Calculated properties

- GeCu2O4 (C2/c), Ag substituting for Cu, 1 in 8: r²SCAN (remark: doubtful) substitution energy 1.69 eV
- Cr2GaSe4 (Fd-3m), neutral Se_i defect, supercell size: 28 atoms, reference: pure elements: MACE-MPA-0 (machine-learned potential) formation energy E_f 1.72 eV
- Sr4SbP2 (I-42d), neutral V_P defect, 28-atom simulation cell: PBEsol near-Fermi-level density of states (DOS, window half-width ≈ 0.4 eV) 0.461 states/eV per atom
- InGa4NAs4 (Cm), neutral In-on-Ga antisite (site 3 of 4), 30-atom cell, from the pure elements: r2SCAN+D3(BJ) formation energy E_f 0.49 eV
- Hf3Zr3FeSe2 (P31m): HSE06 theoretical band-gap energy 0.00 eV
- Cr2SbTe6 (P-31m), (11-20) surface plane, 3.5 Å thick film: HSE06 (remark: not the ground state) near-Fermi-level density of states (DOS, window half-width ≈ 0.2 eV) 0.206 states/eV per atom, max. atomic spin moment ms 3.743 μB
- Mg4Pd5Au4 (P-1), Fe_Pd defect (next to 3 Au, 5 Mg and 4 Pd), 1-in-10 replacement: r²SCAN unit cell dimension a 4.079 angstrom, b-axis length 7.476 angstrom, c lattice constant 7.443 angstrom, average bond length at the dopant site (12 nearest neighbors) 2.810 angstrom, relative change in mean atomic volume 0.060 %
- RbTlS (C2/m), neutral V_Rb defect, supercell size: 36 atoms, reference: pure elements: r²SCAN formation energy E_f 2.64 eV
- Sc6RuGa2 (P-62m): BEEF-vdW (remark: doubtful: it includes the strain energy of another functional's geometry) ΔEf -0.44 eV/atom
- ordered In0.4Ga0.6Sb (F222), Se_Sb defect (next to 4 In and 2 Sb), 1-in-15 replacement: r2SCAN+rVV10 near-Fermi-level density of states (DOS, window half-width ≈ 0.4 eV) 0.366 states/eV per atom
- cubic CeO2, H_O defect, 1-in-32 replacement: DD-RSH-CAM theoretical energy gap between occupied and unoccupied states 0.000 eV, total magnetization of the cell 1 μB, max. atomic spin moment ms 0.083 μB
- Mg3YCu3 (P63/m): r²SCAN unit cell dimension a 8.213 angstrom, c lattice constant 4.428 angstrom, ρ_calc 4.525 g/cm3, average distance from each atom to its closest neighbor 2.646 angstrom, shortest interatomic distance d_min 2.593 angstrom
- U2W (I4/mmm): r²SCAN near-Fermi-level density of states (DOS, window half-width ≈ 0.2 eV) 2.110 states/eV per atom, mean magnitude of the group velocity on the Fermi surface 2.351 10⁵ m/s
- SrAg2Zn2 (P4/nmm), (100) surface plane, 4.5 Å thick film: r²SCAN (remark: doubtful) near-Fermi-level density of states (DOS, window half-width ≈ 0.2 eV) 0.411 states/eV per atom
- Mn2CoIn (F-43m), Zn substituting for Co, 1 in 8: r2SCAN+rVV10 (remark: doubtful) near-Fermi-level density of states (DOS, window half-width ≈ 0.4 eV) 0.649 states/eV per atom, spin polarization ratio near the Fermi energy -19.24 %, total magnetization of the cell 0.346 μB, max. atomic spin moment ms 4.060 μB
- ordered MgS0.5Te0.5 (I-42d): PET-OMat-S (machine-learned potential) elastic constant C44 22.95 GPa, Poisson's ratio νH in the Hill approximation 0.341, aggregate compressional wave velocity VP 4.640 km s⁻¹, polycrystalline shear wave velocity 2.280 km s⁻¹, Debye temperature from elastic wave velocities 250.5 K
- MgCu3O4 (Pm-3m): MACE-MPA-0 (machine-learned potential) average volume per atom 9.5 A^3/atom
- Sc5Ga2N7 (C2/m), (100) surface plane, 9.8 Å thick film: r2SCAN+SOC electron affinity 3.74 eV
- NaHoS2 (R-3m): TASK (remark: not the ground state) net magnetic moment μ 1.00 μB per atom
- Ru3CoAl4 (P4/mmm), neutral V_Ru defect (8-fold site), supercell size: 32 atoms, reference: pure elements: r2SCAN+SOC formation energy E_f 1.46 eV
- Ga6Te4SeS (Cm): rVV10 theoretical band-gap energy 0.50 eV
- ordered MgSe0.25Te0.75 (R3m), Bi_Se defect, 1-in-4 replacement: r2SCAN+D3(BJ) (remark: doubtful: it includes the strain energy of another functional's geometry) substitution energy 3.48 eV
- Ni4AuAl3 (P4/mmm): SG4 near-Fermi-level density of states (DOS, window half-width ≈ 0.4 eV) 0.481 states/eV per atom
- Sc5Sb4S (I4/mmm), (001) surface plane, 14.2 Å thick film: HSE06 (remark: doubtful: it includes the strain energy of another functional's geometry) γ_surf 0.60 J/m2
- VSiO3 (C2/c), (001) surface plane, 5.0 Å thick film: HSE03 (remark: not the ground state) theoretical band-gap energy 1.60 eV
- BaAg2GeS4 (I222), (001) surface plane, 15.9 Å thick film: HSE06 ionization potential 5.56 eV
- Si7C3Ge4 (P1), Ga_Si defect (site 6 of 7), 1-in-14 replacement: HISS near-Fermi-level density of states (DOS, window half-width ≈ 0.4 eV) 0.055 states/eV per atom
- InGa2Te3 (Cm), two-dimensional (2D) nanosheet, 2L: HSEsol+SOC electron affinity 3.55 eV
- MoSi2-type Ti2Pd, Re_Pd defect, 1-in-9 replacement: vdW-DF3-opt2 near-Fermi-level density of states (DOS, window half-width ≈ 0.4 eV) 0.805 states/eV per atom
- Nb2RhAl3 (P63/mmc), neutral Nb_Rh defect, supercell size: 36 atoms, reference: pure elements: PET-MAD-S 1.6 (machine-learned potential) formation energy E_f 2.59 eV
- ordered Ti2Ge0.5Si0.5 (P4/mcc), (101) surface plane, 3.9 Å thick film: MACE-MPA-0 (machine-learned potential) γ_surf 1.80 J/m2
- Cd2HgS3 (Cmc21), (100) surface plane, 12.4 Å thick film: r²SCAN γ_surf 0.41 J/m2